| Formula | Case | Theory | Remark | Result |
|---|---|---|---|---|
| amorphous SiO2 with 4.1 Si-CH3 per nm² | etch step (*O)2Si(CH3)2 + H2O(g) → (*O)Si(CH3)2(OH) + *OH (H2O breaking the Si-O back bond), at the Si that starts bonded to O at 1.64, O at 1.65, C at 1.84 and C at 1.85 Å, whose 1.64 Å bond breaks, 1.45 nm² cell | r2SCAN+rVV10 | may include the release of crowding strain; one patch of a glass that a learned potential made; one site of one small amorphous model | length of the new Si-O bond in the product 1.66 Å; length of the new O-H bond in the product 0.97 Å |
| the reaction CH2CHCH2* → CH2CHCH* + H* on Al/Ni-terminated NiAl(110) | - | rev-vdW-DF2 | this method missed its lab check | activation barrier from the adsorbed reactant 0.87 eV |
| a-InGaZnO₄ obtained at a quenching rate of 270 K ps⁻¹ | O atom (bonded to 3 In and 1 Zn; 2.64 Å from the defect) at interstitial H (charge -1; as H on metal; nearest metals In at 1.8 Å, Zn at 2.1 Å, In at 2.8 Å, Ga at 3.1 Å and Zn at 3.3 Å) | r²SCAN | such values missed their lab check; a learned potential made the glass; usually not the lowest form at this charge; includes a lasting rearrangement of the glass | quadrupole coupling C_Q of ¹⁷O -3.43 MHz; field-gradient asymmetry η 0.58 |
| hydroxylated m-ZrO₂(1̄11) with 4.5 × 10¹⁴ bridging OH/cm² | reaction [C4H9S]* + HfCl4 → Cl* + [C4H9S]HfCl3 at a full inhibitor layer of butanethiol (bound by BuSH + OH* → C4H9S* + H2O; 3.0 per nm²), less one molecule per cell,, 1.33 nm² supercell | optB88-vdW//r2SCAN+rVV10 | not checked against measurements; from a constrained structure, not a true saddle; the products lie above the transition state; the top may be a constrained point on the way into the layer | transition-state energy (relative to the separated reactants) -1.04 eV |